Pb₂ZrNbO₆ (P4/mmm, #123) / SevenNet-0 (machine-learned potential) (remark: without LO-TO splitting) / top optical phonon: 592 cm-1